HSE12s run on OTi2Zn (Cmcm), (001) surface, t_film = 10.3 Å finished: theoretical VBM–CBM gap = 0.00 eV
HSE06+D3(BJ) run on MoSe6SnW (Cm) finished: theoretical VBM–CBM gap = 0.47 eV